At the hybrid DFT (HSE06) level, K2LiBO3 (P1, #1) shows a theoretical maximum gap around the Fermi energy of 5.388 eV and a theoretical highest occupied to lowest unoccupied eigenvalue gap of 5.388 eV.